DFT results

crystal  symmetry  case  method  computed widest gap near the Fermi level [eV]  computed gap between filled and empty levels [eV]
HgZn₂Te₃  Cm  -  PBEsol  0.453  0.453
CaSO₄ (anhydrous calcium sulfate)  I4₁/a  Sr on the Ca site (Sr_Ca), 1 in 8  PBEsol  6.087  6.087